## W-doped MgZnO2 (Pmc2₁), 12.5% W_Mg, 2.6×10²¹ cm⁻³, neutral dopants arranged periodically in an ordered alloy, fixed undoped r2SCAN cell, without spin-orbit interaction
r2SCAN meta-GGA results
remark: not checked against measurements; the host is distorted throughout the cell
dopant-induced shift ΔE of the lowest-lying sublevel of the minority-spin valence-band edge: -0.492 eV
VBM spectral weight in the lowest of its split levels (minority spin): 9 %
energy of the second-lowest minority-spin VBM-derived level relative to the undoped VBM: -0.360 eV
minority-spin spectral weight of the second-lowest level of the split valence band edge: 14 %
change in energy on doping of the third-lowest level of the split valence band edge, minority spin: 0.031 eV
relative spectral weight of the third-lowest level of the split VB edge, minority spin: 45 %

## BP (F-43m) at 6.25% O occupancy of the P site (2.7×10²¹ O atoms per cm³), periodic dopant array, charge state q = 0, cell fixed to the undoped r2SCAN lattice, local symmetry 3m, no SOC
HSE06 on r2SCAN geometries results
remark: not checked against measurements
majority-spin VB edge shift (doped − undoped), lowest split level: -0.402 eV
spectral weight carried by the lowest level split from the top of the valence band, for majority spin: 16 %
shift of the second-lowest majority-spin VBM-derived level upon doping: -0.250 eV
host VBM character of the second-lowest VBM-derived majority-spin level: 58 %
shift on doping of the third-lowest level into which the valence band edge splits, majority spin: 0.506 eV
majority-spin spectral weight of the third-lowest split valence-band-edge level: 14 %

## substitutionally Mo-doped Zn2SnO4 (P4122) (25% of Sn sites, 3.1×10²¹ cm⁻³), periodically repeated neutral dopants, lattice constants fixed at the undoped r2SCAN values, no SOC
TASK on r2SCAN geometries results
remark: not checked against measurements
majority-spin VB edge shift (doped − undoped), lowest split level: -0.205 eV
spectral weight carried by the lowest level split from the top of the valence band, for majority spin: 20 %
shift of the second-lowest majority-spin VBM-derived level upon doping: 0.024 eV
host VBM character of the second-lowest VBM-derived majority-spin level: 72 %

## Ge-doped MgZnO2 (Pmc2₁), 6.25% Ge_Mg, 1.3×10²¹ cm⁻³, neutral dopants arranged periodically in an ordered alloy, fixed undoped r2SCAN cell, without spin-orbit interaction
TASK on r2SCAN geometries results
remark: not checked against measurements; the valence band edge is ill-defined
valence band edge shift due to doping (lowest split component): -0.076 eV
spectral weight carried by the lowest component of the split valence band maximum: 67 %
energy shift upon doping of the second-lowest component of the split valence band maximum: 0.265 eV
spectral weight of the second-lowest sublevel of the split valence band edge: 20 %

## diamond (Fd-3m) with Al on 0.781% of the C sites (1.4×10²¹ cm⁻³), periodic array of neutral dopants, at the undoped r2SCAN lattice, no spin-orbit coupling
LAK on r2SCAN geometries results
remark: not checked against measurements; its carriers are neither clearly free nor bound; the valence band edge is ill-defined
dopant-induced shift ΔE of the lowest-lying sublevel of the minority-spin valence-band edge: -0.501 eV
VBM spectral weight in the lowest of its split levels (minority spin): 45 %
energy of the second-lowest minority-spin VBM-derived level relative to the undoped VBM: 0.565 eV
minority-spin spectral weight of the second-lowest level of the split valence band edge: 52 %

## ZnSe (F-43m) with P on 1.56% of the Se sites (3.4×10²⁰ cm⁻³), periodic array of neutral dopants, at the undoped r2SCAN lattice, no spin-orbit coupling
r2SCAN meta-GGA results
remark: not checked against measurements
valence band edge shift due to doping (lowest split component): -0.238 eV
spectral weight carried by the lowest component of the split valence band maximum: 16 %
energy shift upon doping of the second-lowest component of the split valence band maximum: 0.093 eV
spectral weight of the second-lowest sublevel of the split valence band edge: 83 %

## SiGe (space group F-43m) doped with 3.7×10²⁰ cm⁻³ Mn occupying 1.56% of the Ge sublattice, neutral dopants arranged periodically in an ordered alloy, fixed undoped r2SCAN cell, without spin-orbit interaction
LAK on r2SCAN geometries results
remark: not checked against measurements; its carriers are neither clearly free nor bound; the valence band edge is ill-defined
majority-spin VB edge shift (doped − undoped), lowest split level: -0.177 eV
spectral weight carried by the lowest level split from the top of the valence band, for majority spin: 66 %
shift of the second-lowest majority-spin VBM-derived level upon doping: 0.576 eV
host VBM character of the second-lowest VBM-derived majority-spin level: 32 %

## 4H-SiC:Se (P63mc, [Se] = 1.3×10²¹ cm⁻³, 2.78% of C sites), neutral charge state, periodic dopant images, hexagonal site coordinated by 4 Si, cell held at the pristine r2SCAN lattice, point symmetry m (Cs), SOC neglected
r2SCAN meta-GGA results
remark: not checked against measurements; another form is close in energy, and other methods may prefer it
valence band edge shift due to doping (lowest split component): -0.030 eV
spectral weight carried by the lowest component of the split valence band maximum: 48 %
energy shift upon doping of the second-lowest component of the split valence band maximum: 0.036 eV
spectral weight of the second-lowest sublevel of the split valence band edge: 44 %

## Pb-doped 4H-SiC (P6₃mc, 1.56% of C sites substituted, 7.6×10²⁰ cm⁻³), ordered neutral h-site dopants, 4 Si neighbors, undoped-host lattice (r2SCAN), site sym. 3m, w/o SOC
LAK on r2SCAN geometries results
remark: not checked against measurements; another form is close in energy, and other methods may prefer it
valence band edge shift due to doping (lowest split component): -0.133 eV
spectral weight carried by the lowest component of the split valence band maximum: 83 %
energy shift upon doping of the second-lowest component of the split valence band maximum: 1.217 eV
spectral weight of the second-lowest sublevel of the split valence band edge: 12 %

## S-doped 4H-SiC (P6₃mc, 1.56% of Si sites substituted, 7.6×10²⁰ cm⁻³), neutral charge state, periodic dopant images, hexagonal site coordinated by 4 C, cell held at the pristine r2SCAN lattice, point symmetry m (Cs), SOC neglected
HSE06 on r2SCAN geometries results
remark: not checked against measurements; another form is close in energy, and other methods may prefer it
valence band edge shift due to doping (lowest split component): -0.365 eV
spectral weight carried by the lowest component of the split valence band maximum: 8 %
energy shift upon doping of the second-lowest component of the split valence band maximum: -0.018 eV
spectral weight of the second-lowest sublevel of the split valence band edge: 48 %
shift on doping of the third-lowest level of the split valence band edge: 0.112 eV
percentage spectral weight of the third-lowest split VBM level: 36 %

## SiGe (F-43m) with Mg on 6.25% of the Si sites (1.5×10²¹ cm⁻³), ordered alloy, periodic array of neutral dopants, at the undoped r2SCAN lattice, no spin-orbit coupling
LAK on r2SCAN geometries results
remark: not checked against measurements
valence band edge shift due to doping (lowest split component): -0.706 eV
spectral weight carried by the lowest component of the split valence band maximum: 24 %
energy shift upon doping of the second-lowest component of the split valence band maximum: 0.455 eV
spectral weight of the second-lowest sublevel of the split valence band edge: 73 %

## Zn2SnO4 (P4122) with Ge on 12.5% of the Zn sites (3.1×10²¹ cm⁻³), periodic array of neutral dopants, site beside 4 O, at the undoped r2SCAN lattice, site symmetry 2, no spin-orbit coupling
TASK on r2SCAN geometries results
remark: not checked against measurements; another form is close in energy, and other methods may prefer it
valence band edge shift due to doping (lowest split component): -0.042 eV
spectral weight carried by the lowest component of the split valence band maximum: 44 %
energy shift upon doping of the second-lowest component of the split valence band maximum: 0.009 eV
spectral weight of the second-lowest sublevel of the split valence band edge: 46 %

## MgZnO2 (Pmc21) with Ga on 3.12% of the Zn sites (6.6×10²⁰ cm⁻³), ordered alloy, periodic array of neutral dopants, at the undoped r2SCAN lattice, no spin-orbit coupling
r2SCAN meta-GGA results
remark: not checked against measurements
valence band edge shift due to doping (lowest split component): -0.067 eV
spectral weight carried by the lowest component of the split valence band maximum: 30 %
energy shift upon doping of the second-lowest component of the split valence band maximum: 0.028 eV
spectral weight of the second-lowest sublevel of the split valence band edge: 61 %

## 2H-WS2 (P63/mmc) with N on 1% of the S sites (3.7×10²⁰ cm⁻³), bulk layered crystal, periodic array of neutral dopants, at the undoped r2SCAN+rVV10 lattice, no spin-orbit coupling
r2SCAN on r2SCAN+rVV10 geometries results
remark: not checked against measurements
valence band edge shift due to doping (lowest split component): -0.536 eV
spectral weight carried by the lowest component of the split valence band maximum: 12 %
energy shift upon doping of the second-lowest component of the split valence band maximum: 0.103 eV
spectral weight of the second-lowest sublevel of the split valence band edge: 86 %

## cubic BN (F-43m) with a 3.12% C fraction on the N sublattice (2.7×10²¹ cm⁻³), periodic dopant array, charge state q = 0, cell fixed to the undoped r2SCAN lattice, local symmetry -43m, no SOC
r2SCAN meta-GGA results
remark: not checked against measurements; another form is close in energy, and other methods may prefer it
valence band edge shift due to doping (lowest split component): -0.984 eV
spectral weight carried by the lowest component of the split valence band maximum: 15 %
energy shift upon doping of the second-lowest component of the split valence band maximum: 0.360 eV
spectral weight of the second-lowest sublevel of the split valence band edge: 85 %

## GaAs (F-43m) with F on 3.12% of the As sites (6.9×10²⁰ cm⁻³), periodic neutral dopants on C2v sites, pristine r2SCAN cell, no SOC
LAK on r2SCAN geometries results
remark: not checked against measurements
valence band edge shift due to doping (lowest split component): -0.128 eV
spectral weight carried by the lowest component of the split valence band maximum: 56 %
energy shift upon doping of the second-lowest component of the split valence band maximum: 0.006 eV
spectral weight of the second-lowest sublevel of the split valence band edge: 30 %

## β-phase Ga2O3 (C2/m) doped on Ga sites to B/(B + Ga) = 1.67 at.% (6.3×10²⁰ B atoms/cm³), neutral dopant in a periodic supercell, site coordinated by 4 O, undoped r2SCAN lattice parameters, Cs site symmetry, without SOC
TASK on r2SCAN geometries results
remark: not checked against measurements; another form is close in energy, and other methods may prefer it
valence band edge shift due to doping (lowest split component): -0.093 eV
spectral weight carried by the lowest component of the split valence band maximum: 15 %
energy shift upon doping of the second-lowest component of the split valence band maximum: 0.018 eV
spectral weight of the second-lowest sublevel of the split valence band edge: 76 %

## MgZnO2 (Pmc21) with Sn on 3.12% of the Zn sites (6.6×10²⁰ cm⁻³), ordered alloy, periodic array of neutral dopants, at the undoped r2SCAN lattice, no spin-orbit coupling
TASK on r2SCAN geometries results
remark: not checked against measurements
valence band edge shift due to doping (lowest split component): -0.230 eV
spectral weight carried by the lowest component of the split valence band maximum: 8 %
energy shift upon doping of the second-lowest component of the split valence band maximum: -0.032 eV
spectral weight of the second-lowest sublevel of the split valence band edge: 37 %
shift on doping of the third-lowest level of the split valence band edge: 0.029 eV
percentage spectral weight of the third-lowest split VBM level: 51 %

## bulk ZnO (P63mc) in which manganese occupies 2.78% of the zinc positions (impurity density 1.2×10²¹ cm⁻³), periodically repeated neutral dopants, lattice constants fixed at the undoped r2SCAN values, no SOC
LAK on r2SCAN geometries results
remark: not checked against measurements
majority-spin VB edge shift (doped − undoped), lowest split level: -0.077 eV
spectral weight carried by the lowest level split from the top of the valence band, for majority spin: 81 %
shift of the second-lowest majority-spin VBM-derived level upon doping: 0.891 eV
host VBM character of the second-lowest VBM-derived majority-spin level: 15 %

## SiGe (F-43m) at 6.25% Mn occupancy of the Ge site (1.5×10²¹ Mn atoms per cm³), neutral dopants arranged periodically in an ordered alloy, fixed undoped r2SCAN cell, without spin-orbit interaction
LAK on r2SCAN geometries results
remark: not checked against measurements; its carriers are neither clearly free nor bound; the valence band edge is ill-defined
majority-spin VB edge shift (doped − undoped), lowest split level: -0.581 eV
spectral weight carried by the lowest level split from the top of the valence band, for majority spin: 40 %
shift of the second-lowest majority-spin VBM-derived level upon doping: 0.857 eV
host VBM character of the second-lowest VBM-derived majority-spin level: 55 %

## bulk AlN (P63mc) in which lead occupies 2.78% of the aluminum positions (impurity density 1.3×10²¹ cm⁻³), periodically repeated neutral dopants, lattice constants fixed at the undoped r2SCAN values, no SOC
TASK on r2SCAN geometries results
remark: not checked against measurements
dopant-induced shift ΔE of the lowest-lying sublevel of the minority-spin valence-band edge: -0.527 eV
VBM spectral weight in the lowest of its split levels (minority spin): 11 %
energy of the second-lowest minority-spin VBM-derived level relative to the undoped VBM: 0.038 eV
minority-spin spectral weight of the second-lowest level of the split valence band edge: 84 %

## hexagonal 2H-WSe2 (P63/mmc) with W sites 4.17% occupied by Os (6.7×10²⁰ dopants/cm³), layered bulk, q = 0 dopants in a periodic supercell, cell fixed at the host r2SCAN+rVV10 lattice, dopant site mm2, spin-orbit coupling not included
TASK on r2SCAN+rVV10 geometries results
remark: not checked against measurements
valence band edge shift due to doping (lowest split component): -0.088 eV
spectral weight carried by the lowest component of the split valence band maximum: 87 %
energy shift upon doping of the second-lowest component of the split valence band maximum: 0.351 eV
spectral weight of the second-lowest sublevel of the split valence band edge: 9 %

## InAs (space group F-43m) doped with 2.8×10²⁰ cm⁻³ Sn occupying 1.56% of the As sublattice, regular array of uncharged dopant atoms, r2SCAN+rVV10-optimized cell of the undoped host, spin-orbit effects omitted
r2SCAN meta-GGA results
remark: not checked against measurements; its carriers are neither clearly free nor bound; the valence band edge is ill-defined
valence band edge shift due to doping (lowest split component): -0.226 eV
spectral weight carried by the lowest component of the split valence band maximum: 28 %
energy shift upon doping of the second-lowest component of the split valence band maximum: 0.147 eV
spectral weight of the second-lowest sublevel of the split valence band edge: 71 %